r²SCAN predicts that a (021)-oriented MnPt₆Zn₅ surface in Cmmm, No. 65 has an E_surf of 1.83 J/m².
r²SCAN+rVV10 predicts that CaZr4(PO4)6 in R-3 has a B0 of 70 GPa.